First-principles data

Compound	Space group	System	Theory	Remark	Result
4H-SiC	No. 186	complex of an oxygen-on-carbon substitution and a silicon monovacancy, 4H polytype, charge -1, spin 1/2, on the hexagonal site of C and the quasi-cubic site of Si, about C1 symmetry, nucleus: Si with 4 C at 1.83 to 1.91 Å, 1.83 Å from the atom with the most spin	DD-PBE0 on HSE06 geometries	-	net unpaired spin inside the atomic Voronoi polyhedron 0.005 electrons
Si2N2O	Cmc21	O on N's site, charge 0, spin 1/2, about C1 symmetry, nucleus: Si with 1 O at 1.62 Å and 2 N at 1.75 Å, with the most spin	PBEsol on HSE06 geometries	this charge is never the stable one	net unpaired spin inside the atomic Voronoi polyhedron 0.596 electrons
ZB GaAs	-	arsenic monovacancy, charge +2, spin 1/2, about C3v symmetry, nucleus: Ga with 4 As at 2.45 to 2.49 Å, 3.84 Å from the atom with the most spin, mean of 6 alike	HSE06	this charge is never the stable one	net unpaired spin inside the atomic Voronoi polyhedron 0.007 electrons; s contribution to the site's PAW-sphere spin magnetisation 0.002 electrons; p-orbital spin population in the atom's PAW sphere 0.003 electrons; d-projected spin magnetization within the atom's PAW sphere 0.001 electrons
diamond cubic Si	-	complex of substitutional tin and an iron interstitial defect, charge +1, spin 3/2, about C2v symmetry, nucleus: Sn with 4 Si at 2.53 to 2.61 Å and 1 Fe at 2.76 Å, part of the defect, 2.76 Å from the atom with the most spin	r2SCAN on HSE06 geometries	-	net unpaired spin inside the atomic Voronoi polyhedron 0.060 electrons
baddeleyite-type HfO2	-	boron interstitial defect, charge 0, spin 1/2, about C1 symmetry, nucleus: Hf with 7 O at 2.04 to 2.23 Å, 2.97 Å from the atom with the most spin	r2SCAN on HSE06 geometries	this charge is never the stable one	net unpaired spin inside the atomic Voronoi polyhedron 0.019 electrons
monoclinic InGaZnO4	No. 10	platinum-on-gallium substitution, Ga and Zn ordered in rows, charge +2, spin 1/2, about C1 symmetry, nucleus: In with 6 O at 2.13 to 2.25 Å, 3.68 Å from the atom with the most spin	r2SCAN on HSE06 geometries	-	net unpaired spin inside the atomic Voronoi polyhedron 0.000 electrons
beta-Si3N4	-	manganese-on-silicon substitution, charge -2, spin 5/2, about Cs symmetry, nucleus: Si with 4 N at 1.64 to 1.75 Å, 2.94 Å from the atom with the most spin, mean of 3 alike	PBEsol on HSE06 geometries	-	net unpaired spin inside the atomic Voronoi polyhedron 0.023 electrons
zincblende SiGe	No. 216	complex of a germanium monovacancy and a silicon monovacancy, an ordered alloy, charge -3, spin 1/2, about C1 symmetry, nucleus: Ge with 3 Si at 2.42 to 2.44 Å, with the most spin	HSE06	sensitive to the k-mesh	net unpaired spin inside the atomic Voronoi polyhedron 0.285 electrons; s contribution to the site's PAW-sphere spin magnetisation 0.060 electrons; p-orbital spin population in the atom's PAW sphere 0.120 electrons; d-projected spin magnetization within the atom's PAW sphere -0.001 electrons
zincblende InP	No. 216	oxygen-on-phosphorus substitution, charge 0, spin 1/2, about Td symmetry, nucleus: In with 1 O at 2.31 Å and 3 P at 2.58 to 2.59 Å, 2.31 Å from the atom with the most spin, mean of 4 alike	PBEsol on HSE06 geometries	-	net unpaired spin inside the atomic Voronoi polyhedron 0.075 electrons
alpha-quartz SiO2	-	silver-on-silicon substitution, charge 0, spin 1/2, about C2 symmetry, nucleus: Si with 4 O at 1.61 to 1.65 Å, 1.65 Å from the atom with the most spin, mean of 2 alike	HSE06	HSE06, which gave the structure, may spread the hole too far	net unpaired spin inside the atomic Voronoi polyhedron 0.001 electrons; s contribution to the site's PAW-sphere spin magnetisation -0.002 electrons; p-orbital spin population in the atom's PAW sphere -0.003 electrons; d-projected spin magnetization within the atom's PAW sphere 0.003 electrons
monoclinic ZrO2	No. 14	oxygen interstitial, charge -1, spin 1/2, about C1 symmetry, nucleus: Zr with 7 O at 2.06 to 2.29 Å, 3.19 Å from the atom with the most spin	HSE06	this charge is never the stable one	net unpaired spin inside the atomic Voronoi polyhedron -0.007 electrons; s contribution to the site's PAW-sphere spin magnetisation -0.001 electrons; d-projected spin magnetization within the atom's PAW sphere -0.005 electrons
cubic Y2O3	Ia-3	vacancy of Y, charge +1, spin 1, on the Y site with 6 O at a mean 2.28 Å, about C1 symmetry, nucleus: Y with 6 O at 2.23 to 2.32 Å, 2.28 Å from the atom with the most spin	PBEsol on HSE06 geometries	the state is in doubt	net unpaired spin inside the atomic Voronoi polyhedron -0.003 electrons
tetragonal HfSiO4	No. 141	silicon monovacancy, charge -1, spin 1/2, about C1 symmetry, nucleus: Hf with 8 O at 2.08 to 2.26 Å, 3.08 Å from the atom with the most spin	PBEsol on HSE06 geometries	-	net unpaired spin inside the atomic Voronoi polyhedron 0.006 electrons
rutile SnO2	P42/mnm	Ga on Sn's site, charge 0, spin 1/2, about C2v symmetry, nucleus: Sn with 6 O at 2.02 to 2.19 Å, 2.19 Å from the atom with the most spin, mean of 2 alike	r2SCAN on HSE06 geometries	-	net unpaired spin inside the atomic Voronoi polyhedron -0.007 electrons
C	Fd-3m	B on C's site next to a vacancy of C, charge 0, spin 1/2, about Cs symmetry, nucleus: C with 3 C at 1.49 to 1.51 Å, with the most spin, mean of 2 alike	r2SCAN on HSE06 geometries	may be spin-contaminated	net unpaired spin inside the atomic Voronoi polyhedron 0.509 electrons
diamond-cubic Ge	Fd-3m	N on Ge's site, at the measured lattice, charge 0, spin 1/2, about C3v symmetry, nucleus: Ge with 4 Ge at 2.44 to 2.49 Å, 2.49 Å from the atom with the most spin, mean of 6 alike	r2SCAN on HSE06 geometries	probably depends on the cell's size; sensitive to the k-mesh	net unpaired spin inside the atomic Voronoi polyhedron 0.018 electrons
monoclinic HfZrO4	No. 7	copper-on-hafnium substitution, polar orthorhombic phase, Hf and Zr in alternate (001) planes, charge -2, spin 1/2, about C1 symmetry, nucleus: Hf with 7 O at 2.04 to 2.30 Å, 3.65 Å from the atom with the most spin	r2SCAN on HSE06 geometries	-	net unpaired spin inside the atomic Voronoi polyhedron 0.002 electrons